Simulation summary

C6H15NO4 (space group P-3, trigonal) was studied in r²SCAN+rVV10, where its hydrostatic pressure coefficient of the energy gap equals 123 meV/GPa, its computed band gap volume deformation potential equals -2.21 eV, its computed hydrostatic deformation potential of the lowest direct gap (dE/d ln V) equals -2.31 eV and its bulk modulus equals 18.0 GPa. PuScBa2O6 (space group Fm-3m, cubic) was studied in r²SCAN+U, where its avg. Bader vol. (Ba) equals 23.1 Å3, its avg. Bader vol. (Sc) equals 8.3 Å3, its avg. Bader vol. (Pu) equals 14.0 Å3 and its avg. Bader vol. (O) equals 14.0 Å3.